Simulation summary

formula  symmetry  system  functional  remark  result
MoZnInF6  P312  -  DFT-r2SCAN  -  largest single-site spin moment (m_max) 1.994 Bohr magnetons
orthorhombic Cs2AgVS4  Fddd, orthorhombic  Ti substituting for vanadium (Ti_{V}), sublattice concentration 1/4  DFT-PBEsol  -  largest single-site spin moment (m_max) 0.080 Bohr magnetons
monoclinic Mg4NiO5  C2/m, monoclinic  -  vdW-DF-cx  -  largest single-site spin moment (m_max) 1.536 Bohr magnetons
tetragonal Co6Pd(100) slab  I4/mmm, tetragonal  slab thickness = 5.1 Å  vdW-DF  -  largest single-site spin moment (m_max) 1.873 Bohr magnetons
monoclinic GdO2(010) slab  C2/m, monoclinic  slab thickness = 3.9 Å  LDA+U+SOC  -  largest single-site spin moment (m_max) 6.813 Bohr magnetons; maximum absolute m_orb over all atomic sites 0.014 Bohr magnetons
LaMn4Se8  R-3m  -  DFT-HSE06  -  largest single-site spin moment (m_max) 3.959 Bohr magnetons
monoclinic AgTl2CrCl6  C2/m, monoclinic  -  DFT-r2SCAN  -  largest single-site spin moment (m_max) 2.839 Bohr magnetons
monoclinic CuZnF5  C2/c, monoclinic  -  r2SCAN+D4  not the ground state  largest single-site spin moment (m_max) 1.243 Bohr magnetons
monoclinic CsH4AlO2F4  C2/c, monoclinic  neutral Al interstitial (Al_{i}), 24-atom simulation cell  HSE12  doubtful: differences from other cells or methods may come from unequal k-meshes, smearings or other settings  largest single-site spin moment (m_max) 0.244 Bohr magnetons
tetragonal TaFe4Al3  P4/mmm, tetragonal  neutral Ta-on-Al antisite (Ta_{Al}) (next to 5 Al, 8 Fe and 1 Ta), 32-atom simulation cell  DFT-r2SCAN  doubtful  largest single-site spin moment (m_max) 2.069 Bohr magnetons
cubic K2MnH6  Fm-3m, cubic  -  r2SCAN+SOC  -  largest single-site spin moment (m_max) 3.140 Bohr magnetons; maximum absolute m_orb over all atomic sites 0.003 Bohr magnetons
NbSb13Te21  R3  -  DFT-PBEsol  -  largest single-site spin moment (m_max) 1.668 Bohr magnetons
wurtzite-stannite Cu2CdSiSe4  -  C substituting for Se (C_{Se}) (site 2 of 3), sublattice concentration 1/16  r2SCAN+D3(BJ)  -  largest single-site spin moment (m_max) 0.017 Bohr magnetons
MnPtSe4  C2/m  -  rev-vdW-DF2+U  not the ground state  largest single-site spin moment (m_max) 3.966 Bohr magnetons
potassium difluoroiodate  Pca21  Ir dopant on an I site, 1/4 substitution  DFT-r2SCAN  doubtful  largest single-site spin moment (m_max) 0.776 Bohr magnetons
cubic Cs2TlTiCl6  Fm-3m, cubic  -  r2SCAN-L  -  largest single-site spin moment (m_max) 0.879 Bohr magnetons